Calculated properties

When a 2D sheet of In6Se5S is calculated with DFT-PBEsol (remark: doubtful), the ionization potential (IP) is 6.1 eV.

When a sheet of MoS2 (+0.8% uniaxial strain in its plane, at right angles to a shortest lattice vector) is calculated with DFT (LDA), the ionization potential (IP) is 6.1 eV.

We ran DFT-PBE on a 2D sheet of InGaTe2 (remark: doubtful) and found that its ionization potential (IP) is 5.4 eV.

When a 2D sheet of PdS2 is calculated with HSE06@PBE, the ionization potential (IP) is 6.3 eV.

We ran DFT (LDA) on a 2D sheet of ZrS2 (uniaxial strain of +2.4% in the sheet plane, transverse to the shortest primitive vector) and found that its ionization potential (IP) is 6.4 eV.

When a 2D sheet of HfSn2S5Se (isotropic in-plane strain of +0.75%) is calculated with optB88-vdW (remark: doubtful), the ionization potential (IP) is 6.9 eV.

We ran DFT-r2SCAN on a 2D sheet of MnBi2S4 and found that its ionization potential (IP) is 5.9 eV.

When a 2D sheet of AuBr is calculated with DFT-HSE06, the ionization potential (IP) is 6.7 eV.

When a 2D sheet of Ga3Se2S (isotropic in-plane strain of +1.5%) is calculated with AM05, the ionization potential (IP) is 5.8 eV.